Calculated properties

Crystal  System  Functional  Sulfur 3p content of the orbital containing the added electron in the rearranged negative ion [%]  Oxygen 2p content of the orbital containing the added electron in the rearranged negative ion [%]  Square root of the mean-square radius of the rearranged anion's excess-electron orbital [Å]
gaseous S(OH)(OEt)  name: ethoxo(hydroxo)sulfur  ωB97M-V//ωB97X-D3(BJ)  63  33  1.6